Calculated properties

Formula & Case & Functional & Remark & Thermochemical threshold energy at 0 K [eV] \\
\hline
the gas-phase ion-pair formation e⁻ + InMe2(NCO) → InMe(NCO)⁺ + CH3⁻ + e⁻ & - & B2GP-PLYP-D3(BJ)//ωB97X-D3(BJ) & not checked against measurements & 9.61 \\
electron-induced heterolytic cleavage SnOF → SnO⁺ + F⁻ in the gas phase & - & ωB97M-V//ωB97X-D3(BJ) & not checked against measurements & 9.22 \\
gas-phase ion-pair formation e⁻ + CuCp(py) → Cu(py)⁺ + Cp⁻ + e⁻ & py: pyridine & ωB97M-V//ωB97X-D3(BJ) & not checked against measurements & 6.86 \\
gas-phase dissociative electron attachment e⁻ + AlCl(NHtBu) → AlCl + NHtBu⁻ & - & B2GP-PLYP-D3(BJ)//ωB97X-D3(BJ) & not checked against measurements & 1.56 \\
polar dissociation of an isolated SiCl$_2$(C$_2$H$_4$) molecule to SiCl$_2$⁻ and C$_2$H$_4$⁺ by electron impact & - & r2SCAN-D4//ωB97X-D3(BJ) & not checked against measurements & 9.99 \\
the gas-phase dissociative ionization e⁻ + IrCp(NH3) → IrCp⁺ + NH3 + 2 e⁻ & - & B2GP-PLYP-D3(BJ)//ωB97X-D3(BJ) & not checked against measurements & 7.99 \\
gas-phase dissociative ionization e⁻ + Co(iPr-amd) → Co⁺ + iPr-amd + 2 e⁻ & iPr-amd: N,N'-diisopropylacetamidinato & B2GP-PLYP-D3(BJ)//ωB97X-D3(BJ) & not checked against measurements; spin-contaminated; an electronic state is unsure & 10.08 \\
gas-phase reaction e + SnI$_2$ → SnI + I⁺ + 2e & - & CCSD(T)//ωB97X-D3(BJ) & not checked against measurements & 12.82 \\